DFT results

- N-vacancy defect near the interface between Si3N4 and Si(001), depth 2.4 Å in a-Si3N4 from interface 1, site with 3 Si bonds, Fermi level at the Si valence-band maximum, referenced to N2 molecules: HISS (remark: one site in one model; includes a wider rearrangement of the stack; not converged with the cell's size; not checked against measurements) E_form(q = +1) 3.02 eV
- substitutional chlorine impurity (Cl_O) in amorphous InGaZnO4 prepared by melt quenching at 3 K/ps, EF at the CB minimum, chemical potentials set to half the Cl2 and O2 energies, oxygen site previously 1.87 Å from Ga, 2.06 Å from Zn and 2.12 Å from In: HISS (remark: a learned potential made the glass; not checked against measurements; one site in one model) E_form, charge state +1 1.35 eV, E_form, charge state -1 2.17 eV
- adsorbed PF on Ni–Si-terminated NiSi(010) (lattice constants ordered b < a < c): optB88-vdW//rev-vdW-DF2 (remark: the same calculation in rev-vdW-DF2 missed its lab check) E_f [HF(g)/PH3(g)/H2(g) reference] -1.63 eV
- O vacancy near the interface of SiO2 on Si(001) under 1.5% biaxial compression, 0.3 Å into the Si from interface 1, at a site bonded to 2 Si, Fermi level at the VBM of Si, against O2 molecules: r2SCAN meta-GGA (remark: one site in one model; not checked against measurements) E_form(q = 0) 4.92 eV
- cyclo[CCHCHCHCH] adsorbate on the Si-terminated (111) surface of CoSi2: RPBE//rev-vdW-DF2 (remark: the same calculation in rev-vdW-DF2 missed its lab check) formation energy ΔEf with respect to gaseous CH4 and H2 7.08 eV
- Mo(321) with adsorbed BC: r2SCAN+rVV10//rev-vdW-DF2 (remark: the same calculation in rev-vdW-DF2 missed its lab check) E_f [BH3(g)/CH4(g)/H2(g) reference] -0.87 eV
- CH2CHC adsorbed on Ru(10-15): rev-vdW-DF2 (remark: this method missed its lab check) formation energy ΔEf with respect to gaseous CH4 and H2 1.70 eV
- interstitial O in amorphous In-Ga-Zn oxide (In:Ga:Zn = 2:3:1), at a site where it rests at charge 0 as a peroxide ion, with O bonded to Ga at 2.06 Å, Ga at 2.24 Å, In at 2.28 Å, and O bonded to In at 2.19 Å, In at 2.45 Å, Fermi level at the conduction band minimum, against ½O2: HSE06 hybrid DFT (remark: a learned potential made the glass; not checked against measurements, and a related check on crystals missed; a single hole may be bound too weakly; one site in one model) E_form, charge state -1 -0.02 eV
- Ta((CH3)3CN)(N(CH3)2)(NH2) adsorbed on N-terminated ε-TaN(10-11): rev-vdW-DF2 (remark: this method missed its lab check) formation energy ΔEf with respect to solid tantalum and gaseous CH4, NH3 and H2 -0.11 eV
- amorphous indium zinc oxide (5:1 In:Zn) with one O replaced by Cl, at an O site with original In–O bond lengths of 2.10, 2.11 and 2.15 Å, EF at the CBM, referenced to ½Cl2 and ½O2: HSE06 hybrid DFT (remark: a learned potential made the glass; not checked against measurements; one site in one model; may include the glass's own relaxation; includes a lasting rearrangement of the glass) E_form, charge state -1 4.18 eV
- Cl_i defect in amorphous In-Zn oxide, cation ratio In:Zn = 1:2, where the charge -1 state is a chloride ion with Cl bound to one Zn at 2.26 Å and another at 2.58 Å, Fermi energy at the conduction band edge, relative to half a Cl2 molecule: DD-PBE0 (remark: a learned potential made the glass; not checked against measurements; one site in one model; includes a lasting rearrangement of the glass) E_form, charge state -1 -1.00 eV
- Rh(211) with adsorbed CH3C(O)2CHC(CH3)O: rev-vdW-DF2 (remark: this method missed its lab check) E_f [CH4(g)/H2O(g)/H2(g) reference] 4.52 eV
- V_O near the orthorhombic Hf0.5Zr0.5O2(100)/amorphous SiO2 interface, 4.4 Å into the amorphous SiO2 from interface 1, at a site bonded to 2 Si, Fermi level at the VBM of orthorhombic Hf0.5Zr0.5O2, against O2 molecules: r2SCAN meta-GGA (remark: one site in one model; not converged with the cell's size; not checked against measurements) E_form(q = +2) -0.86 eV
- Ni(CH3N(CH3)CH2C(CH3)O) on the Si-terminated NiSi2(111) surface: rev-vdW-DF2 (remark: this method missed its lab check) formation energy relative to Ni(s), CH4(g), H2O(g), NH3(g) and H2(g) 3.12 eV
- SiBr2I(ads) on Si-terminated TiSi2(111), C54 phase: optB88-vdW//rev-vdW-DF2 (remark: the same calculation in rev-vdW-DF2 missed its lab check) formation energy relative to HBr(g), SiH4(g), HI(g) and H2(g) -3.48 eV
- Co(EtCp) adsorbed on Co(0001): optB88-vdW//rev-vdW-DF2 (remark: the same calculation in rev-vdW-DF2 missed its lab check) formation energy referenced to solid Co and gas-phase CH4 and H2 6.00 eV
- an O vacancy near the interface of amorphous SiO2 on amorphous InGaZnO4, 3.0 Å into the amorphous SiO2 from interface 2, at a site bonded to 2 Si, Fermi level at the VBM of amorphous InGaZnO4, against O2 molecules: r2SCAN meta-GGA (remark: one site in one model; not converged with the cell's size; not checked against measurements) E_form(q = +2) -0.31 eV
- Al(CH2CHCH2)(N(CH3)2) adsorbed on Al/Ni-terminated NiAl(110): optB88-vdW//rev-vdW-DF2 (remark: the same calculation in rev-vdW-DF2 missed its lab check) formation energy ΔEf with respect to solid aluminum and gaseous CH4, NH3 and H2 2.70 eV
- Ta(CO)2(ads) on Al3Ta(110) with Al termination: RPBE//rev-vdW-DF2 (remark: the same calculation in rev-vdW-DF2 missed its lab check) formation energy ΔEf with respect to solid tantalum and gaseous CH4, H2O and H2 4.04 eV
- BBB adsorbed on θ-CuAl2(001) with Al termination: r2SCAN+rVV10//rev-vdW-DF2 (remark: the same calculation in rev-vdW-DF2 missed its lab check) formation energy ΔEf with respect to gaseous BH3 and H2 -1.37 eV
- near-interfacial V_O in an amorphous HfO2/Al2O3 bilayer, both layers amorphous, a-HfO2, 3.0 Å from interface 2, 2-Hf-bonded site, EF at a-HfO2 VBM, chemical potential from the O2 molecule: HISS (remark: one site in one model; a lower structure may be missing; not checked against measurements) E_form(q = +2) -2.15 eV
- chlorine interstitial (Cl_i) in a-In-Ga-Zn-O with In:Ga:Zn = 3:1:1, at a site where it rests at charge -1 as a chloride ion, with Cl bonded to In at 2.60 Å, In at 2.76 Å, In at 2.80 Å, In at 2.91 Å, Fermi level at the conduction band minimum, against ½Cl2: DD-PBE0 (remark: a learned potential made the glass; not checked against measurements; one site in one model) E_form, charge state -1 -0.79 eV
- BHOC(CF3)(CHC(CF3)(O))* on Ir(111): rev-vdW-DF2 (remark: this method missed its lab check; some starts fell apart, so it may be short-lived) E_form relative to BH3, H2O, CH4, HF and H2 gases 6.22 eV
- N on O's site in amorphous In-Ga-Zn oxide (In:Ga:Zn = 3:2:1), at an O site originally bonded to Ga at 1.98 Å, Ga at 2.11 Å, In at 2.12 Å, In at 2.19 Å, Fermi level at the conduction band minimum, against ½N2 and ½O2: DD-PBE0 (remark: a learned potential made the glass; not checked against measurements, and a related check on crystals missed; a single hole may be bound too weakly; one site in one model) E_form, charge state 0 4.85 eV
- CoCp(CO) adsorbed on Al/Co-terminated CoAl(110): r2SCAN+rVV10//rev-vdW-DF2 (remark: the same calculation in rev-vdW-DF2 missed its lab check; the slab's lower magnetic state isn't used) formation energy ΔEf with respect to solid cobalt and gaseous CH4, H2O and H2 6.50 eV
- CH3CHC* on mixed Ru/Si-terminated RuSi(110) (CsCl structure): optB88-vdW//rev-vdW-DF2 (remark: the same calculation in rev-vdW-DF2 missed its lab check) formation energy ΔEf with respect to gaseous CH4 and H2 2.67 eV
- Zr(CH3NCH2)(N(CH3)2)2Cp adsorbed on Si-terminated ZrSi2(021) (axes c < a < b): optB88-vdW//rev-vdW-DF2 (remark: the same calculation in rev-vdW-DF2 missed its lab check) formation energy ΔEf with respect to solid zirconium and gaseous CH4, NH3 and H2 6.88 eV
- SiI2N(C(CH3)(NCH3))(CH3) adsorbed on Co/Si-terminated CoSi(100): RPBE//rev-vdW-DF2 (remark: the same calculation in rev-vdW-DF2 missed its lab check) E_form relative to CH4, NH3, SiH4, HI and H2 gases 3.10 eV
- N on O's site in amorphous In-Ga-Zn oxide (In:Ga:Zn = 10:1:1), at an O site originally bonded to In at 2.09 Å, In at 2.15 Å, In at 2.26 Å, In at 2.42 Å, Fermi level at the conduction band minimum, against ½N2 and ½O2: HISS (remark: a learned potential made the glass; not checked against measurements, and a related check on crystals missed; one site in one model; includes a lasting rearrangement of the glass) E_form, charge state +1 5.23 eV
- F on O's site in amorphous In-Ga-Zn oxide (In:Ga:Zn = 4:2:3), at an O site originally bonded to Zn at 1.92 Å, Zn at 1.99 Å, Zn at 2.00 Å, In at 2.17 Å, Fermi level at the conduction band minimum, against ½F2 and ½O2: HSE06 (relaxed in HSE06) (remark: a learned potential made the glass; not checked against measurements; one site in one model; includes a lasting rearrangement of the glass; the glass itself moved as HSE06 relaxed it) E_form, charge state -1 0.44 eV
- CCHCHCHC adsorbed on Si-terminated hexagonal MoSi2(10-11): RPBE//rev-vdW-DF2 (remark: the same calculation in rev-vdW-DF2 missed its lab check) formation energy ΔEf with respect to gaseous CH4 and H2 7.14 eV
- single-atom N adsorbate on the mixed Al+Rh termination of RhAl(110): RPBE//rev-vdW-DF2 (remark: the same calculation in rev-vdW-DF2 missed its lab check) formation energy ΔEf with respect to gaseous NH3 and H2 1.40 eV